DFT (PBE) gives MgZn3Cd2O6 (Cm) (-1% biaxial strain in the (100) plane) a longest distance from Cd to its first shell of neighbours of 2.232 Å and a strain normal to the (100) plane of 1.166 %.

DFT (PBEsol) gives CdAgCu (Imma) (+2% biaxial strain in the (010) plane) a longest distance from Cd to its first shell of neighbours of 3.211 Å and a strain normal to the (010) plane of -2.519 %.